Computed values

Q: What does r2SCAN give for Rh2HfSi2 (No. 139)?
A: The interband contribution to ε2 at 0.5 eV is 29, the interband contribution to ε2 at 0.75 eV is 28, the interband contribution to ε2 at 1 eV is 25, the interband contribution to ε2 at 1.25 eV is 22, the interband contribution to ε2 at 1.5 eV is 22 and the interband contribution to ε2 at 2 eV is 17.